DFT results

At the r²SCAN+rVV10//rev-vdW-DF2 level, CH3CH2I* dissociation to CH2CH2I* and H* on Ru(0001) with 1.9 preadsorbed methylcyclopentadienyl groups per nm² (simulation cell of 1.59 nm² in the surface plane) (remark: the same calculation in rev-vdW-DF2 missed its lab check on clean surfaces' barriers; any barrier to entering the layer is left out; the saddle is mainly another motion than the bond's breaking; further bonds break past the saddle) shows a TS energy vs. gas-phase reactant of -1.31 eV.
According to optB88-vdW//rev-vdW-DF2, H loss from adsorbed HCHO to give HCO* and H* on Ir(111) after preadsorption of 1.9 C5H5 per nm² (simulation cell of 1.61 nm² in the surface plane) (remark: the same calculation in rev-vdW-DF2 missed its lab check on clean surfaces' barriers; the layer has a lower arrangement that the search missed; any barrier to entering the layer is left out; the saddle is mainly another motion than the bond's breaking) has a TS energy vs. gas-phase reactant of -0.84 eV.
At the optB88-vdW//rev-vdW-DF2 level, MoOCl3* → MoCl3* + O* on Mo(110) precovered with 10.7 CO/nm² (simulation cell of 1.12 nm² in the surface plane) (remark: the same calculation in rev-vdW-DF2 missed its lab check on clean surfaces' barriers; the saddle has no imaginary mode on a rigid slab; an earlier saddle may be higher) shows a TS energy vs. gas-phase reactant of -0.58 eV and a ΔETS relative to the clean surface (gas-phase reference for both) of 4.17 eV.